Computed values

Q: What does r²SCAN+rVV10 give for LiBr3·H2O (space group Cm, monoclinic)?
A: The static dielectric constant is 6.4.

Task: estimate the r2SCAN meta-GGA result for NaSrBrCl2 (space group P63mc).
Answer: static dielectric constant 7.2

Q: What does r²SCAN+rVV10 give for Rb2ZrAs2 (space group Ibam)?
A: The static dielectric constant is 12.1.

Task: estimate the DFT (PBEsol) result for Cd(IO3)2 (space group P21, monoclinic).
Answer: static dielectric constant 9.1

Task: estimate the r²SCAN+rVV10 result for Cd3I4Br2 (space group Pmmn, orthorhombic).
Answer: static dielectric constant 9.9

Task: estimate the HSE06 hybrid DFT result for LiLuTi2O6 (space group R3, rhombohedral).
Answer: static dielectric constant 23.8

Q: What does r²SCAN+rVV10 give for K2AgBi (space group Cmcm)?
A: The static dielectric constant is 11.6.

Task: estimate the r2SCAN meta-GGA result for PdSiS (space group Pca21, orthorhombic).
Answer: static dielectric constant 23.2

Task: estimate the r2SCAN meta-GGA result for Bi2Hg3Se2Cl8 (space group C2/m, monoclinic).
Answer: static dielectric constant 18.3

Q: What does r2SCAN meta-GGA give for SrCa3Sb2O (space group Imm2)?
A: The static dielectric constant is 19.3.

Q: What does r2SCAN meta-GGA give for BiScO3 (space group R3c, rhombohedral)?
A: The static dielectric constant is 35.4.

Task: estimate the r2SCAN meta-GGA result for K2TiF6 (space group P-3m1).
Answer: static dielectric constant 7.8

Q: What does r²SCAN+rVV10 give for K2PtAs2 (space group Cmcm, orthorhombic)?
A: The static dielectric constant is 9.3.

Task: estimate the r²SCAN+rVV10 result for PbGe2Br3Cl3 (space group P1, triclinic).
Answer: static dielectric constant 18.4

Q: What does r²SCAN+rVV10 give for LiAgSn2Te3 (space group R3m, rhombohedral)?
A: The static dielectric constant is 177.8.

Task: estimate the r²SCAN+D4 result for Y2(CN2)3 (space group C2/m, monoclinic).
Answer: static dielectric constant 10.5